Computed values

compound & symmetry & method & bulk modulus [GPa] & expt. \\
\hline
β-NiAl & - & LDA & 185 & bulk modulus 166 GPa \\
HgTe & F-43m & PBEsol & 42 & bulk modulus 42.3 GPa (zincblende) \\